Simulation summary

β-Zn2P2O7 (space group C2/m, monoclinic)
functional: PW91
remark: doubtful: it includes the strain energy of another functional's geometry
ΔHf: -1.85 eV atom⁻¹
expt.: Zn2P2O7 (C2/c): formation enthalpy = -600 kcal/mol (single crystal, 298.15 K)

tetragonal MnLi2GeO5 (space group P4/nmm, tetragonal)
functional: PBE+U
ΔHf: -2.08 eV atom⁻¹